Q: What does r²SCAN+rVV10 give for Cd2SnO4 (C2/m) (remark: doubtful)?
A: The orientationally averaged effective hole mass (harmonic average) is 1.716 m_e.

Q: What does OFR2 give for Rh-site Pt (4-fold site) in YRh6Si4 (P-6m2) (1/18 substitution)?
A: The density of states within about 0.4 eV of the Fermi energy is 0.371 states/eV per atom.

Q: What does r2SCAN give for a neutral Pb vacancy (site 1 of 3) in MgPb3S2Se2 (Pmm2) (32-atom host supercell)?
A: The mean outward displacement of first-shell atoms from the defect site is 0.037 Å and the maximum change in position of a host atom is 0.173 Å.

Q: What does r²SCAN+rVV10 give for Rh-site Mn in Ru2RhAl3 (P4/mmm) (1/4 substitution)?
A: The density of states within about 0.4 eV of the Fermi energy is 0.501 states/eV per atom, the spin polarization near the Fermi level is -7.71 %, the total spin magnetic moment of the cell is 3.848 μB and the highest spin moment of any atom is 3.629 μB.

Task: estimate the r2SCAN result for a neutral Au vacancy in AgAuS2 (P21/c) (32-atom host supercell).
Answer: mean outward displacement of first-shell atoms from the defect site 0.097 Å and maximum change in position of a host atom 0.753 Å

Task: estimate the PBEsol result for the (110) surface of MgAuSb (F-43m) (t_film = 9.1 Å).
Answer: work function Φ 4.06 eV

Q: What does r²SCAN+SOC give for the (10-10) surface of HfRhGe (P-62m) (t_film = 22.7 Å)?
A: The calculated energy gap is 0.00 eV.

Task: estimate the r2SCAN result for V3BC (Cmcm).
Answer: V/N 10.0 A^3/atom

Task: estimate the MACE-MPA-0 (machine-learned potential) result for Fe2Co3NiPd2 (P-1) (remark: doubtful: the cells may differ in a second way, such as a distortion that only some of them made, so their differences needn't come from the stated change).
Answer: enthalpy of mixing ΔH_mix from the C2/m end members Fe2Co3Ni3 and Fe2Co3Pd3 20.97 meV atom⁻¹

Task: estimate the r2SCAN result for substitutional Zn (site 1 of 2) in Al (P4132) (1/40 substitution).
Answer: unit-cell parameter a 6.892 Å, average distance from the dopant site to its 12 nearest neighbors 2.798 Å and relative change in volume per atom -0.410 %

Task: estimate the r²SCAN+SOC result for the (11-20) surface of ScZrP2 (R-3m) (9.2 Å film) (remark: doubtful: it includes the strain energy of another functional's geometry).
Answer: surface energy per unit area 1.63 J/m^2

Task: estimate the LAK result for Ge4Si (C2/m) (remark: doubtful: it includes the strain energy of another functional's geometry).
Answer: enthalpy of formation 0.03 eV atom⁻¹

Task: estimate the PBEsol result for the (11-20) surface of Ru2Ni3Cu2 (R3m) (5.2 Å film).
Answer: magnetization M 0.19 μB/atom

Q: What does GW (G0W0 from HSE06) give for O-site As in bixbyite Y2O3 (1/24 substitution)?
A: The calculated largest spacing between adjacent energy levels near the Fermi level is 2.580 eV and the calculated ε(lowest unoccupied) − ε(highest occupied) is 2.580 eV.
Experimentally, undoped Y2O3 (Ia-3) has a band gap of 5.6 eV (approximate value).

Q: What does PBEsol give for Sn-site Ga in Ca6SnO8 (Fm-3m) (1/4 substitution)?
A: The total spin magnetic moment of the cell is 0.994 μB and the highest spin moment of any atom is 0.088 μB.

Task: estimate the PET-OMAD-S (machine-learned potential) result for Sb substituting for Si (site 4 of 7) in Si7C3 (Cm) (1 in 21).
Answer: substitution energy E_sub 1.55 eV

Q: What does r²SCAN+D3(BJ) give for neutral interstitial Sb in In3Al3P4Sb2 (P1) (supercell size: 48 atoms, reference: pure elements)?
A: The defect formation energy is 2.94 eV.

Task: estimate the HSE12s result for TaTcIrAl (F-43m) (remark: doubtful).
Answer: calculated minimum direct energy gap 1.067 eV

Task: estimate the r2SCAN result for a neutral P vacancy (site 2 of 2) in In2Ga2P3As (Amm2) (32-atom host supercell) (remark: doubtful: the moment doesn't fit the electron count, so bands are partly filled on this k-mesh).
Answer: total spin magnetic moment of the cell 0.889 μB and highest spin moment of any atom 0.099 μB

Q: What does HSE06 give for the (010) surface of Sc6IrAg5 (Cmmm) (t_film = 7.1 Å)?
A: The density of states within about 0.2 eV of the Fermi energy is 0.631 states/eV per atom.

Task: estimate the r2SCAN result for Cu-site Nb in Ba2CuO3 (Immm) (1/5 substitution).
Answer: substitution energy E_sub -3.45 eV

Q: What does r2SCAN give for HfZr6N7 (I4/mmm)?
A: The unit-cell parameter a is 3.238 Å and the length of lattice vector c is 32.03 Å.

Q: What does HSE06 give for the (100) surface of SnSi3 (Pmmn) (d_slab = 6.0 Å, hydrogen termination)?
A: The VBM depth below vacuum is 5.19 eV.

Task: estimate the rMS-RPBEl result for YC2 (Fmmm).
Answer: density of states within about 0.4 eV of the Fermi energy 0.260 states/eV per atom

Task: estimate the r2SCAN result for the (001) surface of BaMgS2 (Pnma) (t_film = 20.7 Å).
Answer: CBM depth below vacuum 3.30 eV

Task: estimate the BEEF-vdW result for In substituting for V in NbVO5 (Pnma) (1 in 4) (remark: doubtful: it includes the strain energy of another functional's geometry).
Answer: substitution energy E_sub 7.74 eV

Task: estimate the DD-r²SCANH+SOC result for a neutral C-on-Si antisite (3-fold site) in GeSi4C5 (C2) (40-atom cell).
Answer: calculated largest spacing between adjacent energy levels near the Fermi level 1.538 eV and calculated ε(lowest unoccupied) − ε(highest occupied) 1.538 eV

Task: estimate the PBEsol result for the (10-10) surface of SrPdIn (P-62m) (t_film = 13.0 Å) (remark: doubtful).
Answer: density of states within about 0.2 eV of the Fermi energy 0.590 states/eV per atom

Q: What does r2SCAN give for the (010) surface of monoclinic Cu2SiS3 (Cc) (t_film = 11.0 Å)?
A: The CBM depth below vacuum is 4.60 eV.

Q: What does r²SCAN+D3(BJ)-ATM give for the (100) surface of YCuOSe (P4/nmm) (t_film = 9.6 Å)?
A: The CBM depth below vacuum is 2.50 eV.

Task: estimate the r²SCAN+SOC result for a neutral Cu vacancy (6-fold site) in Zr2Cu2P3 (P-1) (28-atom host supercell).
Answer: density of states within about 0.4 eV of the Fermi energy 0.333 states/eV per atom

Task: estimate the PET-OMat-S (machine-learned potential) result for Mg5In4Al (P4/mmm).
Answer: V/N 22.6 A^3/atom